Simulation summary

## orthorhombic TiNbMoCu intermetallic (Pmmm), 2 + 2 superlattice
BEEF-vdW results
calculated band gap: 0.0 eV

## tetragonal NbMoWAl intermetallic (P4/mmm), 2 + 2 superlattice
r²SCAN results
E_f: 0.0 eV atom⁻¹

## monoclinic TaNbAs4 (tantalum niobium arsenide) (P2/c), 2 + 2 superlattice
MACE-MPA-0 (machine-learned potential) results
bulk modulus B: 146 GPa

## orthorhombic FeNi5 intermetallic (Cmmm)
PBEsol+DMFT results
calculated band gap: 0.0 eV

## Zn2SiGeP4 (Pm), 1 + 1 superlattice
r²SCAN results
mean Ge–neighbor distance (4 nearest neighbors): 2.386 angstrom
mean Si–neighbor distance (4 nearest neighbors): 2.316 angstrom

## tetragonal Ba4PbP (barium lead phosphide) (P4/mmm)
PET-OMat-S (machine-learned potential) results
bulk modulus B: 21 GPa

## CrSCl, 2D slab, two layers, turned 180°, Cl over Cl
TM results
total magnetic moment per atom: 1.0 Bohr magnetons per atom

## monoclinic HfFeIr2Co2AlGa (Pm), 2 + 2 superlattice
GGA-PBEsol results
total magnetic moment per atom: 0.7 Bohr magnetons per atom

## InAl2GaP2Sb2 (P1)
optB88-vdW results
calculated band gap: 1.1 eV

## tetragonal ZrTiAl6 intermetallic (I4mm), 1 + 1 superlattice
GGA-PBEsol results
calculated band gap: 0.0 eV

## TiSeS (R3m), 2 + 2 superlattice
r²SCAN+rVV10 results
DOS within ~0.4 eV of E_F: 0.279 states/eV per atom

## PbAt2, 2D slab
HSE12 results
conduction band minimum below the vacuum level: 3.6 eV

## orthorhombic Zr2PtCo3Si2Ge2 (Pmm2), 1 + 1 superlattice
GGA-PBEsol results
E_f: -0.7 eV atom⁻¹

## trigonal PdPtTe2 (palladium platinum telluride) (P-3m1), 3 + 3 superlattice
r²SCAN results
E_f: -0.3 eV atom⁻¹

## orthorhombic KGaOS (Pmm2)
GGA-PBEsol results
average volume per atom: 20 Å³/atom

## tetragonal YGaSiGe (P4/mmm), 1 + 1 superlattice
SevenNet-0 (machine-learned potential) results
isotropic shear modulus μ (Hill approximation): 14.14 GPa
Hill-averaged Young's modulus: 39.28 GPa
elastic stiffness coefficient c11: 64.75 GPa
elastic stiffness coefficient c12: 51.78 GPa
elastic stiffness coefficient c13: 56.36 GPa
elastic stiffness coefficient c33: 77.65 GPa